Computed values

Formula	Symmetry	Case	Theory	Remark	Result
Hf2CoIrNi2Si6	R3m, #160	1/1 SL	PET-OMat-S (machine-learned potential)	-	bulk modulus 154 GPa
Mg2TiVIr2Zn2	Pmn21, #31	2/2 SL	SevenNet-0 (machine-learned potential)	-	bulk modulus 123 GPa
BaCdBiH (barium cadmium bismuth hydride)	P4/nmm, #129	-	PBEsol+D3(BJ)	-	energy of formation -0.6 eV per atom
CaPbCu4O6 (calcium lead copper oxide)	P21/m, #11	2/2 SL	SevenNet-l3i5 (machine-learned potential)	-	volume 13 Å³ per atom
BaSrIn2Sn2H2	Pc, #7	2/2 SL	SevenNet-l3i5 (machine-learned potential)	-	energy of formation -0.4 eV per atom
Ru2Si (ruthenium silicide)	Pnma, #62	-	MS-PBEl	doubtful: it includes the strain energy of another functional's geometry	energy of formation -0.4 eV per atom
Ag3Pt intermetallic	Pm-3m, #221	-	HSE12s	-	calculated band gap 0.0 eV
Nb2NiRu	P4/mmm	1 + 1 superlattice	SevenNet-l3i5 (machine-learned potential)	-	energy of formation -0.1 eV per atom
Te2Se	-	sheet, two layers, turned 180°, Te over Se	HSE06+D3	-	calculated smallest direct gap 0.891 eV; binding energy of the two layers 0.160 J/m²
NiPtSi (nickel platinum silicide)	P4/nmm, #129	-	PET-OMat-S (machine-learned potential)	-	bulk modulus 209 GPa
SrCaGe2N2	P21/m, #11	2/2 SL	MACE-MPA-0 (machine-learned potential)	-	volume 18 Å³ per atom
TaCoNiSi3	R3m	-	WC	-	density of states within about 0.4 eV of the Fermi level 0.264 states/eV per atom